Calculated properties

- clean GaN(10-10) surface, ordered monolayer of the phosphonic acid C2H7O3P (R-PO(OH)2 → RPO3H* + H*, R = ethyl, H* on a surface anion): optB88-vdW on rev-vdW-DF2 geometries (remark: not checked against measurements; a small difference, which magnifies errors; at one density or more, protons moved, so the layer isn't quite the equation's product) reaction energy per additional molecule as coverage goes from 2.43 to 3.04 nm⁻² (negative if favourable) -6.0 eV, reaction energy per additional molecule as coverage goes from 3.04 to 4.06 nm⁻² (negative if favourable) -1.9 eV
- Mg_6/hydroxylated α-Al2O3(0001) with 15.3 μ-OH per nm², lowest-energy geometry found, no chemical reaction with the support: HSE06+D3(BJ)//r2SCAN+rVV10 (remark: the same calculation in r2SCAN+rVV10 missed its lab check) E_b = [n E_adatom/slab − E_cluster/slab − (n − 1) E_slab]/n 0.25 eV, energy released per atom on forming the adsorbed cluster from free gas-phase atoms (positive if exothermic) 0.84 eV, reaction energy for dissociation into adsorbed fragments of 4 and 2 atoms 0.32 eV